When neutral Co on the Hf site (Co_{Hf}) in Al₂Co₂HfIr₂Mn [No. 115] (supercell size: 32 atoms) is calculated with PBEsol, the DOS near EF (about ±0.4 eV) is 0.458 states/eV per atom, the spin polarization near the Fermi level is 23.50 %, the total spin moment per cell is 22.3 μB and the largest on-site spin moment is 3.116 μB.
When a neutral C self-interstitial (Cᵢ) in C₂Hf₃Sb [No. 194] (supercell size: 36 atoms) is calculated with optB88-vdW, the DOS near EF (about ±0.4 eV) is 0.308 states/eV per atom.
When a neutral Ge vacancy in IrNi2Ge [P4/mmm] (32-atom cell) is calculated with BEEF-vdW (remark: doubtful: the cells may be in different spin or electronic states, so their differences needn't come from the stated change), the DOS near EF (about ±0.4 eV) is 1.007 states/eV per atom and the total spin moment per cell is 4.228 μB.
We ran HSE06 on the neutral O interstitial (Oᵢ) in Ru₃Sc₄Si [No. 123] (supercell size: 32 atoms) and found that its DOS near EF (about ±0.4 eV) is 0.349 states/eV per atom.
We ran r²SCAN+SOC on Cu₂HfSi₂ [No. 139] and found that its DOS near EF (about ±0.4 eV) is 0.254 states/eV per atom.
When Si substituting for Pt in PtMn [P4/mmm] (1 in 16) is calculated with rVV10 (remark: doubtful: the run may have ended in a false, metastable or unconverged electronic or spin state), the DOS near EF (about ±0.4 eV) is 0.587 states/eV per atom and the largest on-site spin moment is 3.316 μB.
When a neutral Si-on-Ge antisite in Ti3Ni3Ge2Si [P-62m] (27-atom cell) is calculated with r²SCAN-L, the DOS near EF (about ±0.4 eV) is 0.705 states/eV per atom.
When a Mn-for-Cu substitution (Mn_{Cu}) (next to 10 Cu and 2 In) in Cu₇In [No. 225] (on 1 of 28 sublattice sites) is calculated with r2SCAN, the DOS near EF (about ±0.4 eV) is 0.283 states/eV per atom, the spin polarization near the Fermi level is -8.71 %, the total spin moment per cell is 4.192 μB and the largest on-site spin moment is 4.010 μB.